| Crystal | Space group | Method | ΔE_f [eV/atom] |
|---|---|---|---|
| B6 Co13 Fe8 V2 | Fm-3m | DFT-PBE | -0.22 |